According to r²SCAN, an O atom (bonded to 1 In, 2 Ga and 1 Zn at 1.91 to 2.44 Å) in In-Ga-Zn oxide (amorphous, 1:2:1 metal atomic ratio) (defect-free quenched configuration #6) (remark: such values missed their lab check; a learned potential made the glass) has a nuclear quadrupole coupling constant C_Q of ¹⁷O of -3.69 MHz and an electric-field-gradient (EFG) asymmetry η of 0.73. According to LAK on r2SCAN geometries, an O atom (bonded to 3 In and 1 Zn; 2.98 Å from the defect) at an O vacancy (charge +2; the missing O was bonded to 1 In and 2 Ga; nearest metals Ga at 1.7 Å, In at 2.3 Å, Ga at 2.9 Å, Ga at 3.0 Å and In at 3.5 Å) in amorphous In-Ga-Zn oxide (In:Ga:Zn = 3:2:1) (remark: such values missed their lab check; a learned potential made the glass; the sign means little, as η is near 1) has a nuclear quadrupole coupling constant C_Q of ¹⁷O of -1.79 MHz.